DFT results

| formula | space group | system | theory | remark | result |
|---|---|---|---|---|---|
| AuAlSe2 | R3m, No. 160 | - | PBEsol | - | density of states within about 0.2 eV of the Fermi energy 0.160 states/eV per atom; mean Fermi speed 3.562 10⁵ m/s |
| HfTi3Si8 | Amm2 | -2% biaxial strain in the (100) plane | PET-OMat-S (machine-learned potential) | - | strain energy per atom 8.669 meV atom⁻¹; mean in-plane stress σ_∥ (positive = tensile) -4.775 GPa |
| Cs2PbZnBr6 | Pmm2, No. 25 | - | r²SCAN | - | harmonic average of the effective mass of holes over crystal directions 0.300 m0 |
| TiPtNi2Si4 | Pm, No. 6 | - | LDA | doubtful: it includes the strain energy of another functional's geometry | formation energy -0.49 eV/atom |
| In4GaAl3N8 | Cm, No. 8 | biaxially strained by +1% in the (001) plane | LAK | - | calculated band gap E_g 1.37 eV |
| GeSi2 | Cm, No. 8 | -1% axial strain in the [010] direction | PET-OMAD-S (machine-learned potential) | - | strain energy per atom 0.817 meV atom⁻¹; uniaxial stress (tension positive) -1.264 GPa |
| CaAl2TiO6 | R32, No. 155 | - | r²SCAN | - | cell parameter a 5.132 Å; cell length c 12.66 Å; density ρ 4.104 g/cm³; mean distance to the closest neighbouring atom 1.891 Å |
| Pt5CoAl6 | Cmmm, No. 65 | - | PET-OMat-S (machine-learned potential) | - | formation energy -0.88 eV/atom |